| Formula | Space group | Case | Theory | Remark | Result |
|---|---|---|---|---|---|
| wurtzite gallium nitride | No. 186 | Na<sub>Ga</sub>, most favourable atomic arrangement for each defect charge | r2SCAN | not checked against measurements | (0/1-) CTL above the VBM 0.53 eV; pressure derivative of the (0/-1) level position above the valence-band maximum -1 meV/GPa; linear pressure coefficient of E<sub>CBM</sub> − ε(0/-1) 37 meV/GPa |
| monoclinic hafnium oxide | - | nearest-neighbor Sn<sub>Hf</sub>–V<sub>O</sub> pair, O site with 3 Hf ligands, mean bond length 2.08 Å, net spin moment 1 μB when the charge is +1 and 0 μB when it is 0 | HSE06 | one charge is never the lowest (negative U) | (1+/0) CTL above the VBM 2.75 eV; (1+/0) CTL below the CBM 2.97 eV |
| triclinic Ge<sub>4</sub>Se<sub>3</sub>S | No. 2 | Zr<sub>Ge</sub>, ordered alloy, 2i site coordinated by 1 S and 2 Se, mean distance 2.53 Å | r²SCAN+rVV10 with HSE06 band edges | a lower state may be missing; less sure for a partly filled d or f shell | (2+/1+) CTL above the VBM 0.56 eV; (2+/1+) CTL below the CBM 0.90 eV; (1+/0) CTL above the VBM 1.12 eV; (1+/0) CTL below the CBM 0.34 eV |
| corundum (alumina) | - | nearest-neighbor F<sub>O</sub>–N<sub>O</sub> pair, most favourable atomic arrangement for each defect charge | r2SCAN | the pair may not be bound; its two charges lie on unlike sites or axes; not checked against measurements | (2+/1+) CTL above the VBM 0.00 eV; pressure derivative of the (+2/+1) level position above the valence-band maximum -15 meV/GPa; linear pressure coefficient of E<sub>CBM</sub> − ε(+2/+1) 64 meV/GPa |
| wurtzite zinc oxide | - | N<sub>O</sub>, net spin moment: 2 μB for charge +3, 1 μB for charge +2 | DD-r²SCAN | one charge is never the lowest (negative U) | (3+/2+) CTL above the VBM 1.30 eV; (3+/2+) CTL below the CBM 2.05 eV |
| zinc-blende aluminum arsenide | No. 216 | W<sub>Al</sub> | DD-RSH-CAM | spin-orbit coupling matters here, and is left out; less sure for a partly filled d or f shell | (1+/0) CTL above the VBM 1.39 eV; (1+/0) CTL below the CBM 0.85 eV; (0/1-) CTL above the VBM 1.98 eV; (0/1-) CTL below the CBM 0.26 eV |
| vacancy of B beside a vacancy of N in free-standing monolayer h-BN | - | - | HSE06 | such values missed their lab check | (1+/0) CTL above the VBM -0.24 eV; Fermi-level position of the +1/0 charge-state transition, with the vacuum level as zero -6.81 eV; (0/1-) CTL above the VBM 3.05 eV; Fermi-level position of the 0/-1 charge-state transition, with the vacuum level as zero -3.52 eV |
| tetragonal zirconia | No. 137 | Ce<sub>Zr</sub> | DD-RSH-CAM | less sure for a partly filled d or f shell; the carriers may be the host's own; a charge may not be stable; not checked against measurements | (2+/0) CTL above the VBM 1.92 eV; (2+/0) CTL below the CBM 4.74 eV |
| orthorhombic disilicon dinitride oxide | No. 36 | Mo<sub>i</sub> | G0W0 from r²SCAN + r²SCAN relaxation energies | a lower state may be missing; less sure for a partly filled d or f shell; an unsure finite-size correction; a charge may not be stable; the host's gap may be too narrow; not converged with the cell's size; not checked against measurements | (2-/3-) CTL above the VBM 6.21 eV |
| wurtzite aluminum nitride | No. 186 | K<sub>Al</sub>, most favourable atomic arrangement for each defect charge | HSE06 | the spin is unsure; not checked against measurements | (0/1-) CTL above the VBM 1.68 eV; pressure derivative of the (0/-1) level position above the valence-band maximum 3 meV/GPa; linear pressure coefficient of E<sub>CBM</sub> − ε(0/-1) 41 meV/GPa |
| Mn_Hf in free-standing monolayer 1T-HfS<sub>2</sub> | - | - | HSE06 | the defect holds the carrier little better than the perfect sheet does; such values missed their lab check | (2+/0) CTL above the VBM -0.12 eV; (2+/0) CTL below the CBM 2.30 eV; Fermi-level position of the +2/0 charge-state transition, with the vacuum level as zero -7.18 eV |
| hexagonal La2O3 | P-3m1 | vacancy of La, net spin 0 μB at charge -1 and 1 μB at charge -2, in a metastable form at charge -2 | HISS | one charge is never the lowest (negative U); this method missed its lab check | (1-/2-) CTL above the VBM 2.72 eV; (1-/2-) CTL below the CBM 3.17 eV |